Compound, Symmetry, System, Functional, Remark, Result
BiSbSTe2, Cm, -, PBE+D3(BJ), -, average volume per atom 29 Å³ per atom
6H-cadmium iodide, "P-3m1, trigonal", "nanosheet, 4L", vdW-DF, -, energy of cleavage 0.2 J/m²
SrBaSi4, "P2/m, monoclinic", "potassium incorporated on the barium sublattice (K(Ba)), on 1 of 4 sublattice sites", PET-OMAD-S (machine-learned potential), -, ΔE_sub 1.2 eV
α-platinum dioxide, "P-3m1, trigonal", "nanosheet, 2L", SevenNet-l3i5+D3(BJ) (machine-learned potential), -, energy of cleavage 0.7 J/m²
ZrHfS3Te, "P3m1, trigonal", "niobium incorporated on the hafnium sublattice (Nb(Hf)), on 1 of 4 sublattice sites", r2SCAN+D3(BJ), doubtful, density of states within about 0.4 eV of the Fermi energy 0.282 states/eV per atom
wurtzite mercury sulfide, "P6_3mc, hexagonal", "(10-10) face, 14.4 Å thick film", r²SCAN, -, CBM depth below vacuum 5.2 eV
L10 PtNi, -, "(101) face, 17.4 Å thick film", revPBE, doubtful: it includes the strain energy of another functional's geometry, surface energy σ 1.5 J/m²
Zn4CdS4Se, "R3m, rhombohedral", "(11-20) face, 5.9 Å thick film", GGA-PBE, -, computed E_g (direct) 2.221 eV
Ga4TeSe3, "Cm, monoclinic", "nanosheet, 2L", PBE+D3, -, CBM depth below vacuum 3.6 eV
SnSi4Ge5, "Cm, monoclinic", "carbon incorporated on the germanium sublattice (C(Ge)) (site 5 of 5), on 1 of 15 sublattice sites", HSEsol, -, computed widest gap in the density of states around E_F 0.728 eV; computed E_LUMO − E_HOMO 0.728 eV
Zn5SSe2Te2, "R3m, rhombohedral", "(11-20) face, 8.3 Å thick film", GGA-PBE, -, average nearest-neighbour interatomic distance 2.441 angstrom; film thickness measured between the outermost atomic centers 7.125 angstrom; minimum interatomic distance 2.286 angstrom
Zn2CaP2, "P-3m1, trigonal", "(11-20) face, 6.0 Å thick film", GGA-PBEsol, -, CBM depth below vacuum 3.6 eV
LaRbO2, "R-3m, rhombohedral", "(11-20) face, 7.5 Å thick film", GGA-PBE, -, average nearest-neighbour interatomic distance 2.411 angstrom; film thickness measured between the outermost atomic centers 5.948 angstrom; minimum interatomic distance 2.240 angstrom
zinc-blende ZnS, F-43m, "(110) surface, 11.4 Å film", PET-MAD-S 1.6 (machine-learned potential), -, surface energy σ 0.6 J/m²
Ge3N4, I-43d, "neutral Ge interstitial, 28-atom cell, Ge-rich", rSCAN, doubtful: it includes the strain energy of another functional's geometry, defect formation energy 7.8 eV
Sn2SSe, Pmn21, "(100) surface, 4.1 Å film", RPBE, -, VBM depth below vacuum 4.7 eV